Compound, Symmetry, Functional, Result
NiIrGaAl, P4mm, DFT (r2SCAN), interband ε2 (3 eV) 11; interband ε2 (5 eV) 7.8
Al5InCa3Ba2, #187, DFT (r2SCAN), interband ε2 (0.5 eV) 70; interband ε2 (0.75 eV) 53; interband ε2 (1 eV) 41; interband ε2 (1.25 eV) 25; interband ε2 (1.5 eV) 16; interband ε2 (2 eV) 16
Ga3Ni5, #65, DFT (r2SCAN), interband ε2 (0.5 eV) 45; interband ε2 (0.75 eV) 64; interband ε2 (1 eV) 47; interband ε2 (1.25 eV) 43; interband ε2 (1.5 eV) 33; interband ε2 (2 eV) 16
IrNi5, #65, DFT (r2SCAN), interband ε2 (3 eV) 14; interband ε2 (5 eV) 4.7
La3BaSe4, #194, r2SCAN+rVV10, interband ε2 (3 eV) 1.2; interband ε2 (5 eV) 7.4
In2La6ON, #225, r2SCAN+rVV10, interband ε2 (0.5 eV) 12; interband ε2 (0.75 eV) 23; interband ε2 (1 eV) 25; interband ε2 (1.25 eV) 25; interband ε2 (1.5 eV) 36; interband ε2 (2 eV) 17
Mo4V5, #139, DFT (r2SCAN), interband ε2 (0.5 eV) 72; interband ε2 (0.75 eV) 50; interband ε2 (1 eV) 37; interband ε2 (1.25 eV) 32; interband ε2 (1.5 eV) 31; interband ε2 (2 eV) 28
SnAu3Pd12, #123, DFT (r2SCAN), interband ε2 (0.5 eV) 87; interband ε2 (0.75 eV) 55; interband ε2 (1 eV) 40; interband ε2 (1.25 eV) 30; interband ε2 (1.5 eV) 25; interband ε2 (2 eV) 17
SnGa6Zn2, #123, DFT (r2SCAN), interband ε2 (0.5 eV) 239; interband ε2 (0.75 eV) 120; interband ε2 (1 eV) 58; interband ε2 (1.25 eV) 48; interband ε2 (1.5 eV) 42; interband ε2 (2 eV) 23
NiTiC, #189, DFT (r2SCAN), interband ε2 (0.5 eV) 43; interband ε2 (0.75 eV) 41; interband ε2 (1 eV) 38; interband ε2 (1.25 eV) 28; interband ε2 (1.5 eV) 23; interband ε2 (2 eV) 18
NiY2Sb2, #194, DFT (r2SCAN), interband ε2 (3 eV) 10; interband ε2 (5 eV) 9.6
Rh5Mg, #65, DFT (r2SCAN), interband ε2 (3 eV) 15; interband ε2 (5 eV) 4.9
PdCuZnGa, F-43m, DFT (r2SCAN), interband ε2 (0.5 eV) 8.7; interband ε2 (0.75 eV) 2.6; interband ε2 (1 eV) 1.3; interband ε2 (1.25 eV) 0.90; interband ε2 (1.5 eV) 0.69; interband ε2 (2 eV) 0.61
AuCuPtTi, #119, DFT (r2SCAN), interband ε2 (0.5 eV) 59; interband ε2 (0.75 eV) 42; interband ε2 (1 eV) 28; interband ε2 (1.25 eV) 24; interband ε2 (1.5 eV) 27; interband ε2 (2 eV) 27
BeZr, #63, DFT (r2SCAN), interband ε2 (0.5 eV) 71; interband ε2 (0.75 eV) 56; interband ε2 (1 eV) 34; interband ε2 (1.25 eV) 22; interband ε2 (1.5 eV) 18; interband ε2 (2 eV) 14
InTcPu2, #123, DFT (r2SCAN), interband ε2 (0.5 eV) 99; interband ε2 (0.75 eV) 69; interband ε2 (1 eV) 57; interband ε2 (1.25 eV) 49; interband ε2 (1.5 eV) 40; interband ε2 (2 eV) 24
Ga3Ir4TaY2, #115, DFT (r2SCAN), interband ε2 (3 eV) 12; interband ε2 (5 eV) 9.1
PtRhTi, #194, DFT (r2SCAN), interband ε2 (3 eV) 28; interband ε2 (5 eV) 9.3
Sr2Ni3Si2, Pmma, DFT (r2SCAN), interband ε2 (3 eV) 7.1; interband ε2 (5 eV) 5.4
Sc2Cu2Ge3, Cmcm, DFT (r2SCAN), interband ε2 (3 eV) 18; interband ε2 (5 eV) 9.4
B1 silver monofluoride, -, DFT (r2SCAN), interband ε2 (3 eV) 1.7; interband ε2 (5 eV) 1.8
Al3PdRhNiHf3, #174, DFT (r2SCAN), interband ε2 (3 eV) 15; interband ε2 (5 eV) 8.8
Ga2Pt3Ca, #191, DFT (r2SCAN), interband ε2 (3 eV) 5.3; interband ε2 (5 eV) 5.3
Pd2Mg2Si, #15, DFT (r2SCAN), interband ε2 (3 eV) 10; interband ε2 (5 eV) 5.5
InSrBa, #107, DFT (r2SCAN), interband ε2 (0.5 eV) 39; interband ε2 (0.75 eV) 42; interband ε2 (1 eV) 25; interband ε2 (1.25 eV) 21; interband ε2 (1.5 eV) 14; interband ε2 (2 eV) 8.0
In3AuYb3Ge2, #189, DFT (r2SCAN), interband ε2 (3 eV) 19; interband ε2 (5 eV) 5.2
SnHf2Sb3, #115, DFT (r2SCAN), interband ε2 (0.5 eV) 36; interband ε2 (0.75 eV) 27; interband ε2 (1 eV) 23; interband ε2 (1.25 eV) 15; interband ε2 (1.5 eV) 16; interband ε2 (2 eV) 21
TlSr2Si2, #65, DFT (r2SCAN), interband ε2 (0.5 eV) 11; interband ε2 (0.75 eV) 13; interband ε2 (1 eV) 15; interband ε2 (1.25 eV) 9.0; interband ε2 (1.5 eV) 12; interband ε2 (2 eV) 10
Mn2VTi, #225, DFT (r2SCAN), interband ε2 (3 eV) 18; interband ε2 (5 eV) 11
CuNbSi, #62, DFT (r2SCAN), interband ε2 (3 eV) 15; interband ε2 (5 eV) 12
Y4Sb2TeSe, #10, r2SCAN+rVV10, interband ε2 (0.5 eV) 6.5; interband ε2 (0.75 eV) 2.3; interband ε2 (1 eV) 1.2; interband ε2 (1.25 eV) 0.95; interband ε2 (1.5 eV) 2.3; interband ε2 (2 eV) 4.3
NbCoZn2, F-43m, DFT (r2SCAN), interband ε2 (0.5 eV) 38; interband ε2 (0.75 eV) 19; interband ε2 (1 eV) 39; interband ε2 (1.25 eV) 48; interband ε2 (1.5 eV) 43; interband ε2 (2 eV) 29